DFT results

crystal	case	functional	barium heat of solution [eV]	solution enthalpy ΔH_sol of Ba at the solid solubility limit [eV]	volume change per Ba solute atom [Å3]
D022 TiAl₃	isolated Ba solute atom	r²SCAN	4.01	4.67	28.4